We ran r2SCAN on HSE06 geometries on Al on Hf's site next to Sn on Hf's site in monoclinic HfO2 in P21/c (charge 0, spin 1/2, about C1 symmetry, nucleus: O with 1 Al at 1.85 Å and 2 Hf at 2.04 to 2.13 Å, 2.64 Å from the atom with the most spin) (remark: a lower, rearranged state exists; in a test radical the isotropic part was over 25% off the all-electron value) and found that its ¹⁷O Fermi contact term is -10.1 MHz and its uniaxial hyperfine constant b of the oxygen-17 nucleus (A∥ = a + 2b) is -9.42 MHz.
When C on Al's site next to Mg on Al's site in alpha-Al2O3 in R-3c (charge -1, spin 1/2, about C1 symmetry, nucleus: O with 1 C at 1.41 Å and 3 Al at 1.95 to 2.13 Å, 1.41 Å from the atom with the most spin) is calculated with DD-PBE0 on HSE06 geometries, the ¹⁷O Fermi contact term is -34.0 MHz, the uniaxial hyperfine constant b of the oxygen-17 nucleus (A∥ = a + 2b) is -10.8 MHz, the ¹⁷O quadrupole coupling constant is -8.92 MHz and the spin-up minus spin-down electron count in the atom's Voronoi cell is 0.053 electrons.
We ran HSE on the sulfur-aluminum pair (S_O–Al_Si) in α-quartz SiO2 (charge 0, spin 1/2, about C1 symmetry, nucleus: O with 1 Si at 1.59 Å and 1 Al at 1.69 Å, 3.01 Å from the atom with the most spin) and found that its ¹⁷O Fermi contact term is -1.01 MHz, its uniaxial hyperfine constant b of the oxygen-17 nucleus (A∥ = a + 2b) is -3.09 MHz, its ¹⁷O quadrupole coupling constant is -3.87 MHz, its asymmetry of the EFG tensor is 0.22, its spin-up minus spin-down electron count in the atom's Voronoi cell is 0.017 electrons and its site-projected net spin of p character (PAW sphere) is 0.014 electrons.
When the fluorine-fluorine pair (F_O–F_O) in MgO (charge +1, spin 1/2, about D2h symmetry, nucleus: O with 6 Mg at 2.02 to 2.14 Å, 2.02 Å from the atom with the most spin, mean of 4 alike) is calculated with HSE (remark: this charge is never the stable one), the ¹⁷O Fermi contact term is -22.4 MHz, the uniaxial hyperfine constant b of the oxygen-17 nucleus (A∥ = a + 2b) is -0.61 MHz, the spin-up minus spin-down electron count in the atom's Voronoi cell is 0.006 electrons, the s-projected spin magnetization within the atom's PAW sphere is 0.002 electrons and the site-projected net spin of p character (PAW sphere) is 0.002 electrons.
When the vacancy-tungsten pair (V_Zr–W_Hf) in ordered Hf0.5Zr0.5O2 in Pc, monoclinic (polar orthorhombic phase, Hf and Zr in alternate (001) planes, charge -1, spin 1/2, about C1 symmetry, nucleus: O with 2 Hf at 2.16 to 2.29 Å, 2 Zr at 2.18 to 2.27 Å and 1 O at 2.22 Å, 2.22 Å from the atom with the most spin) is calculated with PBEsol on HSE06 geometries (remark: this charge is never the stable one), the ¹⁷O Fermi contact term is -37.6 MHz, the uniaxial hyperfine constant b of the oxygen-17 nucleus (A∥ = a + 2b) is -32.6 MHz, the ¹⁷O quadrupole coupling constant is -2.96 MHz and the spin-up minus spin-down electron count in the atom's Voronoi cell is 0.204 electrons.
We ran PBEsol on HSE06 geometries on rhodium replacing zirconium (Rh_Zr) in m-ZrO2 (charge -2, spin 1/2, about C1 symmetry, nucleus: O with 3 Zr at 2.04 to 2.20 Å, 4.63 Å from the atom with the most spin) (remark: this charge is never the stable one) and found that its ¹⁷O Fermi contact term is -1.50 MHz, its uniaxial hyperfine constant b of the oxygen-17 nucleus (A∥ = a + 2b) is -0.94 MHz and its spin-up minus spin-down electron count in the atom's Voronoi cell is 0.006 electrons.
When Li on Ga's site next to Ti on Ga's site in beta-Ga2O3 in C2/m (charge 0, spin 1/2, on the Ga site with 4 O at a mean 1.84 Å and the Ga site with 6 O at a mean 2.00 Å, about C1 symmetry, nucleus: O with 2 Ga at 1.89 to 2.01 Å and 1 Li at 1.95 Å, with the most spin) is calculated with r2SCAN on HSE06 geometries (remark: in a test radical the isotropic part was over 25% off the all-electron value), the ¹⁷O Fermi contact term is -102 MHz and the uniaxial hyperfine constant b of the oxygen-17 nucleus (A∥ = a + 2b) is -116 MHz.
We ran r2SCAN on HSE06 geometries on the vacancy-nitrogen pair (V_O–N_O) in argutite (GeO2) (charge 0, spin 1/2, about C2v symmetry, nucleus: O with 3 Ge at 1.88 to 1.92 Å, 3.52 Å from the atom with the most spin, mean of 2 alike) (remark: this charge is never the stable one; in a test radical the isotropic part was over 25% off the all-electron value) and found that its ¹⁷O Fermi contact term is -29.4 MHz and its uniaxial hyperfine constant b of the oxygen-17 nucleus (A∥ = a + 2b) is -2.69 MHz.